Computed values

Calculations on a near-interface H-decorated B_C defect in the polar-face SiO2/4H-SiC stack (6.4 Å deep in 4H-SiC, interface 1, Si-face (0001) 4H-SiC/SiO2) with HSE06 (remark: one site in one model; the passivant doesn't stay bonded at the defect; not checked against measurements) yield a binding energy of H (positive for bound) referenced to the H interstitial 7.0 Å deep in 4H-SiC, EF at the conduction-band minimum of 4H-SiC of -0.37 eV.